* D019 Fe3Sn (P63/mmc), transition: Curie: r2SCAN linear response Curie temperature TC in the mean-field approximation (linear-response method) 2141 K, Curie-Weiss temperature from linear response 2141 K, magnon band width W_mag (linear-response method) 615 meV, spin stiffness D from linear-response theory 332 meV Å²
* Heusler Co₂FeSi, transition: Curie: r2SCAN linear response Curie temperature TC in the mean-field approximation (linear-response method) 2183 K, Curie-Weiss temperature from linear response 1666 K, magnon band width W_mag (linear-response method) 979 meV, spin stiffness D from linear-response theory 432 meV Å²; vs experiment: Curie-Weiss temperature 1150 K (Heusler), spin-wave stiffness 715 meV Å²